Within r2SCAN meta-GGA, a Zn atom (bonded to 4 O; 3.65 Å from the defect) at interstitial H (charge -1; as a hydroxyl; nearest metals Ga at 2.5 Å, In at 2.6 Å, Zn at 2.8 Å, In at 3.0 Å and In at 3.1 Å) in amorphous InGaZnO4 of low density (5.24 g/cm³) (remark: such values missed their lab check; a learned potential made the glass; metals trap two of the electrons, and in HSE06 such forms are almost never as stable as charge +1) is found to have a ⁶⁷Zn quadrupolar coupling constant C_Q of -17.9 MHz and an electric-field-gradient (EFG) asymmetry η of 0.30.